At the r2SCAN meta-GGA level, Y₃ZnGa₃Sn₂ (P6̄2m, No. 189) shows a wavelength (dip in reflectance) of 570 nm and a reflectance (dip in reflectance) of 57 %. According to r2SCAN meta-GGA, Ta₄GaGeC₂ (P6̄m2, No. 187) has an absorption of a small sphere in water (400 to 700 nm) of 14 μm²/μm³ and an absorption of a small sphere in water (700 to 1350 nm) of 5.0 μm²/μm³. According to HSE06 hybrid DFT, Na₇US₆ (R3, No. 146) has a calculated least direct gap of 2.71 eV. According to r2SCAN meta-GGA, Ba₃BiPd₂O₉ (C2/c, No. 15) has a calculated band gap of 0.00 eV. At the r²SCAN+rVV10 level, CsErZnSe₃ (Cmcm, No. 63) shows a hole mass (along a) of 0.26 m_e, a hole mass (along c) of 1.9 m_e and a hole mass (along b) of 4.6 m_e. According to r2SCAN meta-GGA, Sr₃In₂N₄ (C2/c, No. 15) has a hole mass (at 26° from c) of 0.51 m_e, a hole mass (along [101]) of 1.3 m_e and a hole mass (along b) of 2.4 m_e. At the r2SCAN meta-GGA level, Fe2Bi3 (R-3c) shows an electrons per atom (filled shells, Fe 3d) of 6.7, a band centre from the Fermi level (filled shells, Fe 3d) of -2.93 eV, an electrons per atom (filled shells, Bi 6s) of 1.9, a band centre from the Fermi level (filled shells, Bi 6s) of -11.17 eV, an electrons per atom (filled shells, Bi 6p) of 3.4 and a band centre from the Fermi level (filled shells, Bi 6p) of -2.97 eV. At the r²SCAN+rVV10 level, C10H10N4O2 (C2/c) shows a distance to the next valence band of 0.00 eV. At the r2SCAN meta-GGA level, Ti5MoAl2 (I4/mmm) shows a bulk modulus of 129 GPa. According to r2SCAN meta-GGA, ordered W₀.₁₈₇₅Mo₀.₈₁₂₅ (Amm2, No. 38) has a volume of 15.7 Å³/atom. At the r2SCAN meta-GGA level, FePd₆Cu₂ (C2/m, No. 12) shows a volume of 14.0 Å³/atom. At the r2SCAN meta-GGA level, AgAuBi (F4̄3m, No. 216) shows a mean Bader basin volume (Ag) of 21.4 Å³, a mean Bader basin volume (Au) of 23.7 Å³ and a mean Bader basin volume (Bi) of 27.5 Å³.